DFT results

At the r2SCAN+rVV10 level, hexagonal WN(101̄2) on a η′-Cu₆Sn₅(110) substrate shows a separation work of 3.06 J/m2, a shortest interatomic distance across the interface of 2.13 angstrom and a V_CPD of -0.05 eV.
According to r2SCAN+rVV10, F-43m GaP(110) on C2/c GdNbO4(010) has a separation work of 0.54 J/m2, a shortest interatomic distance across the interface of 2.05 angstrom and an interface dipole of 0.77 eV.
At the r2SCAN level, a ZrSi contact to Si(110) shows an interface energy of 1.37 J/m2.
At the r2SCAN+rVV10 with HSE06 band edges level, monoclinic LaVO₄(010)/tetragonal CdGeAs₂(110) shows a valence-band edge of LaVO₄ above that of CdGeAs₂ of -4.02 eV and a conduction-band edge of LaVO₄ above that of CdGeAs₂ of 0.65 eV.